Computed values

RhNb31N32 (Pm-3m, no. 221)
functional: DFT-r2SCAN
heat of formation: -1.05 eV atom⁻¹

Sc2TiN3 (I4/mmm), neutral N vacancy, N-rich
functional: DFT-r2SCAN
formation energy: 3.33 eV

CaNiAl4 (Cmcm), (010) surface
functional: RPBE
RPBE adsorption energy of N: -1.22 eV

TaRh7 (P4/mmm, no. 123)
functional: DFT-r2SCAN
mean atomic volume: 14.1 Å^3/atom